[DFT (r2SCAN)] CuGaS3Zr [Cmcm], Cu_S[0] center (3-fold site), 36-site supercell: maximum host-atom displacement = 0.736 angstrom
[BEEF-vdW] Au8Ga3Sn2 (100) surface [C2/m], slab thickness = 20.0 Å: electronic density of states near the Fermi level (within about 0.2 eV) = 0.373 states/eV per atom
[hybrid DFT (HSE06)] Cl4HgK2 (010) surface [C2/m], slab thickness = 8.3 Å: E_vac − E_CBM = 2.88 eV
[DFT (LDA)] VMn2Co [Fm-3m], (110) surface, 6.0 Å film (remark: doubtful): electronic density of states near the Fermi level (within about 0.2 eV) = 1.192 states/eV per atom, spin polarization near EF = -30.58 %, maximum local spin moment = 2.752 Bohr magnetons
[HSE12] I6Rb2Re (111) surface [Fm-3m], slab thickness = 19.4 Å (remark: not the ground state): E_vac − E_CBM = 3.79 eV
[MS-B86bl] As2BaLaPd2 [P-3m1], V_Pd[0] center, 24-atom supercell, referenced to the pure elements (remark: doubtful: it includes the strain energy of another functional's geometry): energy of formation = 1.13 eV
[hybrid DFT (HSE06)] Ir2La2Ni (100) surface [Immm], slab thickness = 8.5 Å: work function = 2.54 eV
[DFT (PBEsol)] As2Zn (001) surface [P43212], slab thickness = 9.7 Å: E_vac − E_CBM = 3.71 eV